Fe₂Ge₄SeTe₅ (C2/m) by DFT-PBEsol -> mean distance between the iron site and the 6 closest atoms 2.694 Å
InFe5S8 (C2/m) by DFT-PBEsol -> mean distance between the iron site and the 6 closest atoms 2.253 Å
Cr₂FeNaO₈ (C2/m) by DFT-HSE06 -> mean distance between the iron site and the 6 closest atoms 1.998 Å